formula; system; theory; remark; static electronic polarizability (α_xx + α_yy + α_zz)/3 [Å^3]
gaseous GaMe2(dmae); name: (2-dimethylaminoethoxo)dimethylgallium; ωB97M-V without VV10//ωB97X-D3(BJ); not checked against measurements; 16.9
gaseous Zr(OH)4; name: tetrahydroxozirconium; ωB97M-V without VV10//ωB97X-D3(BJ); not checked against measurements; 8.40
gaseous TaF4(OtBu); name: (tert-butoxo)tetrafluorotantalum; ωB97M-V without VV10//ωB97X-D3(BJ); not checked against measurements; 13.9
gaseous SnEt3Cl; name: chlorotriethyltin; ωB97M-V without VV10//ωB97X-D3(BJ); not checked against measurements; 19.2
gaseous TiCl3(OSiH3); name: trichloro(siloxo)titanium; ωB97M-V without VV10//ωB97X-D3(BJ); not checked against measurements; 16.4
gaseous NbCl5(AsH3); name: (arsine)pentachloroniobium; ωB97M-V without VV10//ωB97X-D3(BJ); not checked against measurements; 23.1
gaseous ZrCl3; name: zirconium trichloride; ωB97M-V without VV10//ωB97X-D3(BJ); not checked against measurements; 12.7
gaseous SeMe(NCO); name: (isocyanato)(methyl)selenium; ωB97M-V without VV10//ωB97X-D3(BJ); not checked against measurements; 9.54
gaseous ZnMe(Me-amd); name: (N,N'-dimethylacetamidinato)(methyl)zinc; ωB97M-V without VV10//ωB97X-D3(BJ); not checked against measurements; 15.7
gaseous InCl2(OtBu); name: (tert-butoxo)dichloroindium; ωB97M-V without VV10//ωB97X-D3(BJ); not checked against measurements; 17.4
gaseous Mo(CO)2(CNMe); name: dicarbonyl(methyl isocyanide)molybdenum; ωB97M-V without VV10//ωB97X-D3(BJ); not checked against measurements; 16.7
gaseous In(OiPr)2; name: diisopropoxoindium; ωB97M-V without VV10//ωB97X-D3(BJ); not checked against measurements; 19.8
gaseous ZrF4(PH3); name: tetrafluoro(phosphine)zirconium; ωB97M-V without VV10//ωB97X-D3(BJ); not checked against measurements; 9.52
gaseous Ge(SiH3)2; name: bis(silyl)germanium; ωB97M-V without VV10//ωB97X-D3(BJ); not checked against measurements; 15.0
gaseous InCl2(NEt2); name: dichloro(diethylamido)indium; ωB97M-V without VV10//ωB97X-D3(BJ); not checked against measurements; 18.2
gaseous TiCpBr3; name: tribromo(cyclopentadienyl)titanium; ωB97M-V without VV10//ωB97X-D3(BJ); not checked against measurements; 22.8
gaseous Al(O2CH); name: (formato)aluminium; ωB97M-V without VV10//ωB97X-D3(BJ); not checked against measurements; 8.31
gaseous MoO(acac)2; name: bis(acetylacetonato)oxomolybdenum; ωB97M-V without VV10//ωB97X-D3(BJ); not checked against measurements; 27.0
gaseous Fe(allyl); name: (allyl)iron; ωB97M-V without VV10//ωB97X-D3(BJ); "not checked against measurements; a ground state's spin is unsure"; 12.6
gaseous MnO3Cl; name: chlorotrioxomanganese; ωB97M-V without VV10//ωB97X-D3(BJ); not checked against measurements; 8.41
gaseous TeOCl2; name: dichlorooxotellurium; ωB97M-V without VV10//ωB97X-D3(BJ); not checked against measurements; 10.5
gaseous MoOCl3; name: trichlorooxomolybdenum; ωB97M-V without VV10//ωB97X-D3(BJ); not checked against measurements; 12.9
gaseous Ga(SiCl3)Cl2; name: dichloro(trichlorosilyl)gallium; ωB97M-V without VV10//ωB97X-D3(BJ); not checked against measurements; 18.3
gaseous Sn(NEtMe)4; name: tetrakis(ethylmethylamido)tin; ωB97M-V without VV10//ωB97X-D3(BJ); not checked against measurements; 32.8